Calculated properties

formula & space group & system & method & remark & surface energy per unit area [J/m²] \\
\hline
ZrSnS3 & Pnma & (001) surface & r2SCAN+rVV10 & - & 0.2 \\
TiOBr$_{2}$ & C2/m & (001) slab & r2SCAN+rVV10 & - & 0.1 \\
Pd$_{2}$SrBa$_{2}$ & R$\bar{3}$m & (0001) slab & r²SCAN & - & 0.2 \\
K2CaRuH6 & Fm-3m & (111) surface & r2SCAN+rVV10 & - & 0.7 \\
Cu$_{6}$RbSb$_{2}$ & R$\bar{3}$m & (0001) slab, a different cut & r²SCAN & perhaps lowered by a distortion & 0.5 \\
Ru$_{3}$ThB$_{2}$ & P6/mmm & (11$\bar{2}$1) slab & r2SCAN+rVV10 & - & 2.4 \\
Yb$_{3}$Si$_{5}$ & P$\bar{6}$2m & (11$\bar{2}$1) slab & r2SCAN+rVV10 & - & 1.3 \\
K2PdH4 & I4/mmm & (301) surface & r2SCAN+rVV10 & - & 0.3 \\
FeY$_{2}$ & I4/mcm & (100) slab & GGA-PBE & - & 0.7 \\
Ir$_{3}$ThB$_{2}$ & P6/mmm & (20$\bar{2}$1) slab & GGA-PBE & - & 1.8 \\
SnLiS$_{2}$ & P$\bar{3}$m1 & (11$\bar{2}$2) slab & r2SCAN+rVV10 & - & 0.3 \\
HfZr2 & Cmcm & (201) surface & r²SCAN & - & 2.0 \\